{"compound": "Ta(110) with 3.3×10¹⁴ Br/cm² on its terrace", "system": "etch step *TaBr2 + *Br → TaBr3(g) (the Ta is an adatom, and takes Br from the terrace), cell area 1.23 nm²", "method": "transition-state theory on RPBE//r2SCAN+rVV10", "remark": "not checked against measurements; other bonds change too; the products lie above the transition state", "log10 of the rate constant of crossing the barrier in s⁻¹ (25 °C)": -3.1, "log10 of the rate constant of crossing the barrier in s⁻¹ (250 °C)": 3.6, "log10 of the rate constant of crossing the barrier in s⁻¹ (600 °C)": 7.1}
{"compound": "amorphous InGaZnO_x (In/Ga/Zn molar ratio 2/3/1)", "system": "O atom (bonded to 1 In and 2 Ga; 3.64 Å from the defect) at an O vacancy (charge 0; the missing O was bonded to 1 In and 2 Ga; nearest metals Ga at 1.6 Å, Ga at 1.6 Å, In at 2.3 Å, Ga at 3.5 Å and Ga at 3.8 Å)", "method": "DFT-r2SCAN", "remark": "such values missed their lab check; a learned potential made the glass", "quadrupole coupling C_Q of ¹⁷O [MHz]": 3.25, "field-gradient asymmetry η": 0.55}
{"compound": "aluminum (Al)", "space_group": "Fm-3m", "system": "F-N pair (F off-centre on a vacant Al site and interstitial N), supercell size: 108 sites", "method": "RPBE on rescaled r2SCAN geometries", "remark": "not checked against measurements; may include binding to the vacancy beside F; the interaction reaches far, so further shells and periodic images may matter", "binding energy (of the most stable configuration found, positive if they attract) [eV]": 0.298}
{"compound": "Ti₂CN", "space_group": "I4₁/amd", "system": "manganese diffusing by the vacancy mechanism, ordered-alloy cell, substitutional defect at Ti as a complex with a Ti monovacancy", "method": "optB86b-vdW on r2SCAN geometries", "remark": "the same calculation in r2SCAN missed its lab check; diffusion in real samples may be far faster", "activation energy of diffusion with equilibrium vacancies (against bulk Ti) [eV]": 9.48}
{"compound": "amorphous SiO2 with 4.1 OH per nm²", "system": "Mo atom (in Cl2Mo; bonded to 2 Cl, and to 3 O of the surface) of the adsorbed product of the step O-H* + (O)2MoCl3* → (O)3MoCl2* + HCl (earlier: MoCl5 binds at O-H and loses Cl as HCl, then the grafted group loses Cl as HCl to another O-H), coverage 0.69 per nm²", "method": "PBEsol ΔSCF on r2SCAN+rVV10 geometries", "remark": "its lab check passed, but had no case like this; one small patch, and a learned potential made the glass; the surface is metastable, as it has a lower form; its calibration, in a metal, may not carry over; the product may have lower forms; about the mean of a spin-split line; functionals disagree widely; less sure for a transition metal in a compound", "core-level Mo 3d5/2 binding energy (from the vacuum level of the adsorbate-free surface, calibrated to one measured line) [eV]": 237.87}
{"compound": "Zn₄SeS₃", "space_group": "P-43m", "system": "Sb_S, ordered alloy", "method": "DFT-r2SCAN", "remark": "the spin is unsure; this charge state isn't settled", "local moment on the Sb atom (charge +2, in its PAW sphere) [μB]": 0.27, "local moment on the Sb atom (charge +1, in its PAW sphere) [μB]": 0.51}
{"compound": "reaction Al(N(CH3)2)2(Cp)* → Al(N(CH3)2)(Cp)* + N(CH3)2* on Al/Cu-terminated θ-CuAl2(101)", "method": "harmonic transition-state theory on r2SCAN+rVV10//rev-vdW-DF2", "remark": "the same calculation in rev-vdW-DF2 missed its lab check on barriers", "log10 of the backward rate constant in s⁻¹ (300 °C, per site at unit coverages)": 4.5, "log10 of the reaction probability per collision from the gas (300 °C)": 0.0}
{"compound": "amorphous InGaZnO_x (In/Ga/Zn molar ratio 3/1/1)", "system": "O atom (neighbours Ga at 1.89 Å (which has 4 O), Zn at 2.08 Å (4 O), In at 2.15 Å (5 O), In at 2.18 Å (6 O); 2.64 Å from the defect) at an O vacancy holding one H (charge +1; as H on metal; the missing O was bonded to 2 In and 2 Zn; nearest metals Zn at 1.7 Å, Zn at 1.8 Å, In at 2.5 Å, In at 2.7 Å and Zn at 3.6 Å)", "method": "HSE06 on r2SCAN geometries", "remark": "such values missed their lab check; a learned potential made the glass", "quadrupole coupling C_Q of ¹⁷O [MHz]": 3.62, "field-gradient asymmetry η": 0.58}